## bare W(110) surface, surface W atom (bonded to 10 W, and to O and C of the adsorbate; level with the adsorbate-free surface's top heavy atom; one of 3 alike) beside the adsorbed product of the step W(CO)6 → W(CO)5* + CO*, at a coverage of 0.88/nm²
PBEsol ΔSCF on r2SCAN+rVV10 geometries results
remark: its lab check passed, but had no case like this; the product may have lower forms
Fermi-referenced W 4f7/2 XPS binding energy calibrated to a single measured peak: 31.44 eV
W 4f7/2 BE shift from the substrate signal: 0.05 eV